Calculated properties

## layered hexagonal (held flat) GaN with B on 4.17% of the cation sites, stress-free, one quasi-random Ga46B2N48 cell
HSE06 on r2SCAN+rVV10 geometries results
remark: this method missed its lab check
calculated band-gap energy (counting any defect levels): 2.95 eV

## O-vacancy defect near the Al$_{2}$O$_{3}$–4H-SiC(0001) interface, 2.9 Å into the amorphous Al2O3 from interface 1, the Si face, (0001), of 4H-SiC against Al2O3, at a site bonded to 3 Al
HSE06 results
remark: one site in one model
net spin moment of the cell at charge 0: 0.00 μ_B
shortest Al–Al internuclear distance across the vacancy with defect charge q = 0: 2.74 Å

## amorphous SiO$_{2}$ with 4.1 OH groups/nm², N atom (in C6H20AlN3; bonded to 2 C and Al) of reacted Al(NMe2)3 (turned into C6H20AlN3 (with H2 from the slab, on O)), coverage 0.69 per nm²
PBEsol ΔSCF on r2SCAN+rVV10 geometries results
remark: its lab check passed, but had no case like this; one small patch, and a learned potential made the glass; the surface is metastable, as it has a lower form; other products may be lower
E$_{B}$(N 1s) (adsorbate-free surface E$_{vac}$ = 0, calibrated to one experimental line): 403.76 eV

## atomic Br adsorbed on hydroxylated monoclinic HfO2(-111), with 2.3 terminal OH and 2.3 bridging OH per nm², coverage 0.76 per nm²
r2SCAN+rVV10 results
total Bader charge summed over the adsorbate atoms, net of nuclear charge: -0.28 e
ΔE$_{vac}$ on adsorption: 0.19 eV
absolute Hirshfeld spin moment of the adsorbate: 0.55 μ_B

## bare Ru(0001), reaction SiMe3Cl → SiMe3* + Cl* (SiMe3Cl = chlorotrimethylsilane), 1.01 nm² cell, gas at 10 Pa
transition-state theory on rev-vdW-DF2//r2SCAN+rVV10 results
remark: this method missed its lab check on sticking probabilities; with estimated vibrations
log10 k$_{fwd}$ (k$_{fwd}$ in s⁻¹, adsorbed reactant) at 250 °C: 6.8

## low-density a-InGaZnO$_{4}$ (ρ = 5.24 g/cm³), Ga atom (bonded to 4 O at 1.85 to 1.88 Å), defect-free, quenched sample 8
HSE06 on r2SCAN geometries results
remark: such values missed their lab check; a learned potential made the glass
gallium-71 quadrupolar coupling C_Q: -7.3 MHz

## amorphous MgAl2O4, reaction Al-O + H2O → Al-OH + H-O of one molecule with one Al-O bond, mean over 3 typical bonds
r2SCAN on r2SCAN+rVV10 geometries results
remark: the same calculation in r2SCAN+rVV10 missed its lab check on reaction energies; a learned potential made the glass; the search is unsure in glasses with a metal; many such bonds gave no path; at some sites the attacked bond doesn't fully break; at some sites it includes a lasting rearrangement of the glass
energy of reaction from the separated gas molecule and glass, negative when energetically favored: 0.53 eV

## single hydrogen atom at an oxygen vacancy site in amorphous In-Ga-Zn oxide, cation ratio In:Ga:Zn = 3:1:1, charge -1, with H bonded to In at 1.85 Å, In at 2.10 Å, and 2.49 Å from the nearest O
r2SCAN results
remark: a learned potential made the glass; this method's wavenumbers just missed their lab check
highest H vibrational frequency in the harmonic approximation: 1406 cm-1
Bader net charge on hydrogen: -0.48 e

## short-circuited CoSi$_{2}$(001)/Hf$_{0.5}$Zr$_{0.5}$O$_{2}$(001)/CoSi$_{2}$(001) capacitor with a ferroelectric Pca2_1 film and Si-terminated electrodes, 8 cation planes thick, ordered alloy, fluorite-type CoSi2 strained to fit the film, abrupt single-domain model, polarization counted from cubic fluorite, with 1 O removed for each outermost cation at its top interface
LDA on r2SCAN+rVV10 geometries results
remark: not checked against measurements; the electrode is strained by up to 5.1%
up-minus-down polarization difference in n-type SBH, averaged over both electrodes: -0.54 eV
excess energy of the P↑ state over the P↓ state: 0.87 J/m^2

## dipolar dissociation (DD) channel e⁻ + NCO → [CN]⁻ + O⁺ + e⁻ (gas phase), parent molecule: the neutral radical of the isocyanato ligand
PBE0-D3(BJ)//ωB97X-D3(BJ) results
remark: not checked against measurements
thermodynamic threshold (T = 0 K): 16.12 eV

## elementary step W(C$_{2}$H$_{5}$)F$_{3}$* + * → W(C$_{2}$H$_{5}$)F$_{2}$* + F* on W(110)
optB88-vdW//rev-vdW-DF2 results
remark: the same calculation in rev-vdW-DF2 missed its lab check
intrinsic activation energy of the surface step, from the adsorbed reactant: 0.72 eV

## bare Mo(110) slab, MoCl5 adsorbed on a full inhibitor layer of thiophene (bound by thiophene → C4H4S*; 2.6 per nm²), less one molecule per cell,, 1.54 nm² cell
transition-state theory on optB88-vdW//r2SCAN+rVV10 results
remark: not checked against measurements; with estimated vibrations
Arrhenius desorption activation energy of the intact molecule at 400 °C: 3.54 eV
base-10 logarithm of the rate constant for desorption of the intact molecule in s⁻¹ at 250 °C: -16.1
base-10 logarithm of the rate constant for desorption of the intact molecule in s⁻¹ at 400 °C: -8.4
base-10 logarithm of the rate constant for desorption of the intact molecule in s⁻¹ at 550 °C: -3.6

## free pair of neutral potassium and indium atoms, lowest electronic state found, relative to the separate atoms
scalar-relativistic PBE0 results
remark: not checked against measurements
interatomic potential energy U(r) at r = 0.6 Å: 973.3 eV
interatomic potential energy U(r) at r = 0.7 Å: 570.5 eV
interatomic potential energy U(r) at r = 0.8 Å: 346.2 eV
interatomic potential energy U(r) at r = 0.9 Å: 220.9 eV
interatomic potential energy U(r) at r = 1 Å: 146.9 eV
interatomic potential energy U(r) at r = 1.1 Å: 100.3 eV

## polar orthorhombic (Pca21) HfO$_{2}$ with Al on 6.25% of the cation sites and compensating vacancies on 1.56% of the O sites, (111) film at -1% biaxial strain, one quasi-random Hf30Al2O63 cell, uniform polarization reversal with oxygen crossing the cation planes, through Pbcm
LDA results
remark: the same calculation in r2SCAN+rVV10 missed its lab check; real films switch at far lower fields
forward-switching intrinsic E$_{c}$, from the steepest gradient of the energy–polarization path: 19.7 MV/cm
backward intrinsic coercive field (maximum-slope estimate from the switching path): 16.9 MV/cm

## Pd/1T-HfSe$_{2}$ monolayer with one upper-face Se monovacancy (one Pd atom, no substrate), where it lands from below
r2SCAN+rVV10 results
remark: this method missed its lab check
Δz from the sheet mid-plane (positive upward): -1.21 Å

## 4H-SiC(0001) with single-bilayer steps and hydrogen passivation everywhere but the reaction site, reaction Br* + H* → HBr(g) (recombinative desorption) at two neighbouring atoms of a step's edge (C-Br and C-H), 2.62 nm² cell
rev-vdW-DF2//r2SCAN+rVV10 results
remark: r2SCAN+rVV10 missed its lab check on barriers; a spin crossing wasn't calculated; no saddle was found
activation energy: 3.24 eV

## a-In–Ga–Zn–O with cation ratio In:Ga:Zn = 2:1:3, O atom (bonded to 2 In and 2 Zn; 3.38 Å from the defect) at an O vacancy (charge 0; the missing O was bonded to 2 In and 2 Zn; nearest metals Zn at 1.6 Å, In at 1.7 Å, In at 2.4 Å, Zn at 2.4 Å and Zn at 3.7 Å)
r2SCAN results
remark: not checked against measurements; a learned potential made the glass; with the core hole its sign may differ
O 1s BE shift (initial state only) vs. mean O BE of the defect-free film: -0.76 eV
initial-state contribution to the O 1s binding energy shift, referenced to the same atom with no defect present: -0.28 eV

## wurtzite Al$_{0.75}$Sc$_{0.25}$N with Be on 6.25% of the cation sites and compensating vacancies on 2.08% of the N sites, stress-free, one quasi-random Al33Sc12Be3N47 cell
r2SCAN+rVV10 results
mean BEC of N perpendicular to c: -2.68 e
mean Z*$_{zz}$ of N (z ∥ c): -2.83 e

## clean Si(001)-(2×1) with one subsurface Ga atom just below the reaction site, reaction Si2H6(g) → Si2H5* + H* (dissociative adsorption) at the two atoms of one dimer (bare Si and bare Si), 2.36 nm² cell
r2SCAN+rVV10 results
remark: this method missed its lab check on barriers
activation energy with respect to the adsorbed reactant: 0.10 eV
ΔE‡ measured from the infinitely separated reactants: -0.49 eV
ΔE‡_rev: 2.04 eV
maximum uphill energy along the reaction pathway, from any state to any later one: 0.10 eV

## CHCCHC* → 2 CHC* on Ir(211)
r2SCAN+rVV10//rev-vdW-DF2 results
remark: not checked against measurements
reaction energy E$_{rxn}$, non-interacting separate adsorbates: -1.10 eV

## rutile TiO2 with 2 Al for Ti and 1 O vacancy in 16 formula units, lowest arrangement found, (110) film clamped to the lattice of RuO2, space group Cm, the ideal rutile cell's axes a ≤ b, single domain at 0 K and fixed strain
LDA results
remark: the same calculation in r2SCAN+rVV10 missed its lab check; the rutile cell can't hold a distortion that may lower it; for one orientation of the dopants; the cell is polar, so this may be a frozen ferroelectric's response; r2SCAN+rVV10 missed a lab check of how strain shifts anatase's soft mode; undoped rutile TiO2 comes out much too soft
through-thickness polarization induced by a 1 MV/cm field (polarity with the stronger response): 5.49 μC cm⁻²
volumetric energy storage density (ESD) at 1 MV/cm across the film thickness in the softer bias polarity: 2.76 J/cm³

## V_O with added Cl near the a-SiO$_{2}$/a-InGaZnO$_{4}$ interface, 1.3 Å into the amorphous InGaZnO4 from interface 1
HSE06 results
remark: one site in one model; a lower structure may be missing; not checked against measurements
ΔE$_{pass}$ relative to Cl$_{2}$ molecules, E$_{F}$ at mid-gap of a-InGaZnO$_{4}$ (negative = exothermic): -0.48 eV
reaction energy of passivation by HCl with release of 1/2 H$_{2}$, Fermi level at midgap of amorphous InGaZnO$_{4}$ (negative = exothermic): 0.50 eV

## bare Si(100), with buckled dimers (p(2×2)), reaction Si2H6 → SiH3* + SiH3*, 1.18 nm² cell
r2SCAN+rVV10 results
remark: not checked against measurements
reaction energy before product desorption, relative to the separated reactants: -2.58 eV

## bare Al(100) following hydrogen adsorption, 3.1 × 10¹⁴ cm⁻² H added, removal of one surface atom as AlH3(g), 1.27 nm² cell
rev-vdW-DF2//r2SCAN+rVV10 results
remark: not checked against measurements; an upper bound
E$_{removal}$ (easiest site found, any ligands from the surface): 1.67 eV

## the gas-phase reaction ScCl2(SH) → ScCl2 + SH
ωB97M(2)//PBE0-D3(BJ) results
remark: not checked against measurements
bond dissociation energy at 298 K (as an enthalpy): 379.6 kJ/mol

## W_4/MgO(100) (clean surface), lowest form found, unreacted with the surface
PBEsol results
remark: the same calculation in r2SCAN+rVV10 missed its lab check; the flat form isn't level
E$_{b}$/n relative to isolated adatoms (positive = attractive): 3.58 eV
E_(N−1) + E$_{1}$ − E$_{N}$ (adsorbed clusters and isolated adatom): 5.23 eV
excess energy per atom relative to the bulk metal: 3.91 eV
E$_{b}$ = (E$_{slab}$ + n E$_{atom}$ − E$_{cluster}$/slab)/n: 5.23 eV
dissociation energy into adsorbed 2-atom and 2-atom clusters: 5.02 eV

## β-Si$_{3}$N$_{4}$(0001), surface coverage 6.0 NH$_{2}$ nm⁻² and 6.0 NH nm⁻², reaction N-H* + AlMe3 → N-AlMe2* + CH4 (first ligand exchange), 1.50 nm² cell
rev-vdW-DF2//r2SCAN+rVV10 results
remark: r2SCAN+rVV10 missed its lab check on barriers
activation energy with respect to the adsorbed reactant: 1.10 eV
ΔE‡ measured from the infinitely separated reactants: -0.20 eV
reverse barrier from the adsorbed products: 1.20 eV

## monoclinic ZrO$_{2}$ [P2$_{1}$/c], $\mathrm{F_{O}}$-$\mathrm{H_{i}}$, charge +1, spin 1/2, on the O site with 3 Zr at a mean 2.09 Å, about C1 symmetry, nucleus: Zr with 7 O at 2.08 to 2.25 Å, 3.25 Å from the atom with the most spin
HSE06 results
remark: hardly checked against measurements for such a metal; this charge is never the stable one; the orbital term is left out, and may be large; the isotropic part lacks core polarization
b(⁹¹Zr) (axial hf coupling, A∥ = a + 2b): -4.95 MHz

## a-In–Ga–Zn–O with cation ratio In:Ga:Zn = 4:2:3, In atom (bonded to 6 O; 3.13 Å from the defect) at interstitial H (charge -1; as H on metal; nearest metals Zn at 1.6 Å, In at 2.1 Å, In at 2.9 Å, In at 3.0 Å and In at 3.1 Å)
HSE06 on r2SCAN geometries results
remark: such values missed their lab check, which had only other elements; a learned potential made the glass; usually not the lowest form at this charge
¹¹⁵In C_Q: 148 MHz

## substitutional I at a lattice site 4.5 Å below the stepped Rh(211) surface
rev-vdW-DF2 results
height h of I above the top atoms of the bare surface: -4.51 Å
off-centre displacement of the iodine atom: 0.03 Å
distance from the iodine atom to its nearest rhodium neighbor: 2.74 Å
net charge on iodine (Bader partitioning): 0.34 e
largest host-lattice atomic displacement u$_{max}$: 0.11 Å

## OH adsorption complex on an isolated two-dimensional WSe$_{2}$ single layer, coverage 0.66 per nm², intact
r2SCAN+rVV10 results
deformation energy of the surface: 0.01 eV
ΔE$_{def}$ of the adsorbate: 0.00 eV
ΔE$_{int}$ of the deformed adsorbate and slab: -0.55 eV
nonlocal correlation contribution to the adsorption energy (dispersion): -0.10 eV
ΔZPE of adsorption: 0.08 eV
top harmonic vibrational wavenumber of the adsorbate: 3732 cm-1

## uncovered Cu(111) surface, reaction RuCp2 → Ru(C5H5)* + C5H5* (dissociative adsorption), 0.88 nm² cell
r2SCAN+rVV10 results
remark: the saddle covers only a later part of the step; the saddle covers only part of the step
difference in zero-point energy between the transition state and the adsorbed state: -0.09 eV
ZPE correction to the transition state energy, referenced to the separated reactants: -0.10 eV